| formula | space group | system | theory | result |
|---|---|---|---|---|
| Al3AsN2 | I-4m2 | (001) plane strained biaxially by -0.75% | r2SCAN | lowest optical phonon frequency at Γ (imaginary shown as negative) 146.4 cm-1 |
| CaOTeZn | P63mc | - | PBEsol | lowest optical phonon frequency at Γ (imaginary shown as negative) 41.56 cm-1; average electronic part of the relative permittivity 6.622; mean long-wavelength refractive index 2.573 |